First-principles data

r2SCAN run on amorphous InGaZnO4 (cooled at 3 K/ps), Zn atom (neighbours O at 1.88, 1.91, 1.92 and 2.07 Å; nearest metal Zn at 2.89 Å; 2.64 Å from the defect) at an O vacancy (charge +1; the missing O was bonded to 1 In, 1 Ga and 2 Zn; nearest metals In at 1.7 Å, Ga at 2.0 Å, Zn at 2.3 Å, Zn at 2.6 Å and Ga at 3.5 Å) (remark: not checked against measurements; a learned potential made the glass; the isotropic part lacks core polarization; this form is never the stable one in HSE06) finished: isotropic part of the ⁶⁷Zn hyperfine interaction = -7.5 MHz, smallest-magnitude principal component of the zinc-67 hyperfine interaction = -6.5 MHz, principal ⁶⁷Zn hyperfine coupling constant of intermediate magnitude = -7.1 MHz, largest-magnitude principal component of the zinc-67 hyperfine interaction = -8.8 MHz
PBEsol run on α-cristobalite SiO2(101) at a coverage of 4.9 NH2 nm⁻², band of the antisymmetric deformation of CH3 bonded to Si (6 modes per cell) at the reacting site after the step N-H* + SiMe3(NMe2) → N-SiMe3* + HNMe2, 1.6 nm² cell (remark: not checked against measurements; one of several forms of this termination; the product may have lower forms) finished: infrared intensity per cell for polarization perpendicular to the surface = 4.6 km/mol